Simulation summary

According to HSE06, Fe_Sc in C-type O3Sc2 (on the 8a site with 6 O neighbours at a mean 2.12 Å) (remark: this method missed its lab check) has a lowest value of q among the stable charge states of -1 e.

At the r2SCAN level, Si diffusion along the fcc-Al (001) Σ5 twist grain boundary (remark: this method missed its lab check) shows an E_seg relative to the most stable bulk Al site (negative = bound) of -0.27 eV.

At the r²SCAN+rVV10 level, Ti(NMe2)4 adsorbed on fluorinated rutile SnO2(110), with 4.7 terminal F and 4.7 bridging F per nm² (coverage 0.78 per nm², reacted: its Ti on 2 F, rearranged, and in the adsorbate 1 Ti-N bond opened and 1 N-N bond formed) (remark: not checked against measurements; electrons probably enter the slab's conduction band, so it's sensitive to the cell and method; depends on the slab's thickness; other products may be lower) shows an adsorption energy of the reacted state relative to the gas-phase molecule (negative if exothermic) of -2.61 eV.

At the r2SCAN level, an O atom (bonded to 1 In and 2 Ga; 3.64 Å from the defect) at interstitial H (charge -1; as a hydroxyl; nearest metals Ga at 2.5 Å, Ga at 2.5 Å, Ga at 2.5 Å, Ga at 2.6 Å and In at 2.8 Å) in amorphous In-Ga-O with In:Ga = 1:2 (remark: not checked against measurements; a learned potential made the glass; metals trap two of the electrons, and in HSE06 such forms are almost never as stable as charge +1; includes a lasting rearrangement of the glass; without the cell's charged background, about 0.2 eV higher per unit of positive charge; with the core hole its sign may differ) shows an initial-state oxygen 1s core-electron binding energy minus its mean value in the film without defects of -0.47 eV and a defect-induced initial-state shift in the O 1s binding energy of the same atom of -0.24 eV.

According to HSE06, a Li_Ga-Mg_Ga pair in wurtzite GaN (P6_3mc, hexagonal) (charge -1, spin 1, about Cs symmetry, nucleus: Li with 4 N at 1.93 to 2.27 Å, part of the defect, 2.19 Å from the atom with the most spin) has a smallest-magnitude principal value of the ⁷Li hyperfine tensor of 0.74 MHz, an intermediate-magnitude principal component of the ⁷Li HFC tensor of -1.95 MHz and a ⁷Li principal hyperfine coupling constant of largest magnitude of -5.75 MHz.

At the B3LYP-D4/C-PCM level, the aqueous cleavage of the Si-B bond of SiH2(OH)-BH3⁻ (a cluster model of boron-doped silicon) by HF with H3O⁺ (3 further explicit waters, etchant at 1 mol/L, its parts already together, direct path with no adduct) (remark: this method missed its lab check) shows a Gibbs energy change at 25 °C on going from the structure at the foot of the ωB97M-V barrier to the one at its top of 51.4 kJ/mol.

According to HSE06, a Mg_C-C_i pair in C (Fd-3m, cubic) (charge -1, spin 1/2, about Cs symmetry, nucleus: C with 4 C at 1.34 to 1.51 Å, part of the defect, 1.34 Å from the atom with the most spin) has an A(¹³C) principal value (smallest in magnitude) of -23.5 MHz, an intermediate-magnitude principal value of the ¹³C hyperfine tensor of -25.1 MHz, a largest-magnitude principal value of the ¹³C hyperfine tensor of -30.3 MHz and a core spin-polarisation contribution to the ¹³C Fermi contact term of 2.73 MHz.

According to harmonic transition-state theory on r²SCAN+rVV10//rev-vdW-DF2, SiH3N(C(CH3)(NCH(CH3)2))(CH(CH3)2)* → iPr-amd* + SiH3* on the Si-terminated NiSi2(111) surface (iPr-amd: N,N'-diisopropylacetamidinate) (remark: the same calculation in rev-vdW-DF2 missed its lab check on barriers; a lower, chelated state may have been missed) has a decadic logarithm of the forward rate coefficient in s⁻¹ at 200 °C of 8.3, a decadic logarithm of the forward rate coefficient in s⁻¹ at 300 °C of 8.8 and a decadic logarithm of the forward rate coefficient in s⁻¹ at 400 °C of 9.1.

According to r²SCAN with a full core hole, an O atom (of a hydroxyl; neighbours Zn at 1.93 Å (which has 5 O), In at 2.08 Å (6 O); H at 0.996 Å; 1.0 Å from the defect) at interstitial H (charge +1; as a hydroxyl; nearest metals In at 2.6 Å, In at 2.6 Å, Zn at 2.7 Å, In at 2.8 Å and In at 3.3 Å) in amorphous multicomponent oxide with In, Ga and Zn cations in a mole ratio of 10:1:1 (1 eV broadening, energy scale calibrated to ZnO's measured peak) (remark: such values missed their lab check; a learned potential made the glass) has an oxygen K-edge XAS onset (0.25 Mb cross-section threshold) of 532.89 eV, an absorption-weighted mean photon energy ⟨E⟩ at the O K edge from 528 to 548 eV of 539.91 eV, a position of the 1st of 3 absorption peaks at the O K edge of 535.7 eV, an energy position of oxygen K-edge XANES peak 2 of 3 of 538.8 eV and a photon energy at the 3rd of 3 O K-edge absorption maxima of 541.4 eV.

According to HISS + one-dimensional multiphonon theory with HSE06 coupling, O_i in wurtzite AlN (net spin 1 μB at charge -1 and 0 μB at charge -2, in a metastable form at charge -1) (remark: one charge is never the lowest (negative U); from an extrapolated curve; other routes probably dominate; such values missed their lab check badly, and real capture can be far faster) has a σp(T = 300 K) for direct multiphonon capture of a hole at a defect of charge -2 of 1.4e-22 cm².

According to HSE06 + transition-state theory with a kT/h prefactor, V_N defect in the interface region of HfO2 on GaN(0001) (4.1 Å into the GaN from interface 1, the Ga face, (0001), of GaN against HfO2, total charge +2, reaction: H in the N vacancy → the vacancy + H on a nearby anion) (remark: one path at one site in one model; not checked against measurements) has a log10(kf/s⁻¹) with zero-point energy correction at 125 °C of -16.8, a log10(kf/s⁻¹) with zero-point energy correction at 400 °C of -4.4, a log10 of the ZPE-corrected reverse rate constant in s⁻¹ at 125 °C of -1.5 and a log10 of the ZPE-corrected reverse rate constant in s⁻¹ at 400 °C of 4.6.

According to r2SCAN, a Ga atom (with a share of the trapped electrons; neighbours O at 1.90, 1.90 and 1.95 Å; nearest metal Ga at 2.56 Å; 1.46 Å from the defect) at an O vacancy with one H 2.9 Å away (charge -1; as H on metal; the missing O was bonded to 3 Ga; the metals nearest to the vacant site are Ga at 1.5 Å, Ga at 1.6 Å, Ga at 2.1 Å, Ga at 3.1 Å and Ga at 3.5 Å) in amorphous Ga-Zn-O with Ga:Zn = 5:1 (remark: such values missed their lab check; a learned potential made the glass; metals trap two of the electrons) has a C_Q (e²qQ/h) of ⁷¹Ga of -14.5 MHz and an electric field gradient asymmetry parameter of 0.75.

According to r²SCAN+rVV10, initially clean Ir(100) after adsorption of 3.4 Br atoms per nm² (1.18 nm² cell) has an initial mean Bader charge of surface Ir later bonded to 1 added Br of -0.06 e, a mean QTAIM (Bader) atomic charge of surface Ir in the modified surface, 1 added Br attached of 0.04 e, a mean Ir–Ir back-bond length before modification, for back bonds that stay intact, surface Ir bonded to 1 of the added Br of 2.673 Å and an avg. Ir-Ir back bond length, modified surface, intact bonds, surface Ir with 1 added Br of 2.696 Å.

At the optB88-vdW//rev-vdW-DF2 level, the reaction NiCp2* + H* → Ni(Cp)* + CpH* on Ni(111) (remark: the same calculation in rev-vdW-DF2 missed its lab check; the path may rise further; only an estimate, as no saddle converged) shows an ETS − EIS, with the reactants adsorbed separately as the initial state of 0.73 eV.

At the r2SCAN level, Os_i in CW (P-6m2, hexagonal) (remark: not checked against measurements) shows a heat of solution of Os from bulk osmium of 12.01 eV.

According to r²SCAN+rVV10, B1-phase AlN with Mg occupying 25% and V occupying 12.5% of cation sites (stress-free, one quasi-random Al30Mg12V6N48 cell) has an effective coordination number around Al of 5.8, a mean bond length around Al of 2.032 Å, an effective coordination number around V of 4.6, a mean bond length around V of 1.918 Å, an effective coordination number around Mg of 5.9 and a mean bond length around Mg of 2.122 Å.

At the r²SCAN+rVV10 level, B2H6 on clean monoclinic HfO2(001) (coverage 0.95 per nm², intact) (remark: the surface is metastable, as it has a lower form; at best metastable, as a reacted form is lower in r2SCAN+rVV10; a bond of the surface opens) shows a sum of the net atomic Bader charges over the adsorbate of 0.03 e and a vacuum level shift upon adsorption of -0.37 eV.

According to ωB97M-V//ωB97X-D3(BJ), gaseous IrOCl(CO)2 (remark: a ground state's spin is unsure; strong spin-orbit coupling is left out) has an E(singlet) − E(triplet) of 20.2 kJ/mol.

At the optB86b-vdW on r²SCAN geometries level, sodium diffusion by exchange with a vacancy in AlSc (Pm-3m, cubic) (on Al's site, paired with a vacancy of Al) (remark: not checked against measurements) shows a vacancy–solute binding energy, positive for attraction of -0.03 eV.

According to DD-PBE0 on HSE06 geometries, W on Si's site in diamond cubic Si (Fd-3m) (charge -1, spin 1/2, about D2d symmetry, nucleus: Si with 3 Si at 2.35 to 2.36 Å and 1 W at 2.41 Å, 2.41 Å from the atom with the most spin, mean of 4 alike) (remark: the isotropic part lacks core polarization) has a ²⁹Si a_iso of 33.5 MHz and an axial component b of the ²⁹Si hyperfine tensor (A∥ = a + 2b) of 0.52 MHz.

According to LAK on r²SCAN geometries, an O atom (bonded to 1 In and 3 Ga at 1.92 to 2.43 Å) in amorphous multicomponent oxide with In, Ga and Zn cations in a mole ratio of 2:3:1 (defect-free, quenched sample 6) (remark: such values missed their lab check; a learned potential made the glass) has an oxygen-17 quadrupolar coupling C_Q of 2.63 MHz.

According to r2SCAN, O-deficient orthorhombic Pca2_1 Hf0.5Zr0.5O2 with uncompensated vacancies on 1.56% of the O sites (clamped to the polar phase's (111) plane at -2% biaxial strain, in its own lowest orientation, one quasi-random Hf16Zr16O63 cell) (remark: not checked against measurements) has an energy above the polar Pca2_1 film of -0.3 meV per formula unit.

At the r2SCAN level, AlMo3 (Pm-3n, cubic) (Cr3Si-type structure, in shear on (011) along [100], other stresses relaxed) shows a length of the most stretched Mo–Al bond at 17.5% shear strain of 2.907 Å, a length of the most stretched Mo–Al bond at 21% shear strain of 2.941 Å, a length of the most stretched Mo–Al bond at 24.5% shear strain of 2.975 Å, a length of the most stretched Mo–Al bond at 28% shear strain of 3.012 Å, a length of the most stretched Mo–Al bond at 31.5% shear strain of 3.047 Å and a length of the most stretched Mo–Al bond at 35% shear strain of 3.079 Å.

According to rev-vdW-DF2, Sn on B's site beside O on N's site in free-standing monolayer h-BN (remark: depends on the cell's size; not checked against measurements) has a formation energy when neutral (from α-Sn, O2 gas, α-B and N2 gas) of 2.01 eV.